First-principles data

InGaS2, sheet; PW91 (remark: doubtful); electron affinity: 4.37 eV
Bi3SbTe6, two-dimensional structure; PBEsol; electron affinity: 4.44 eV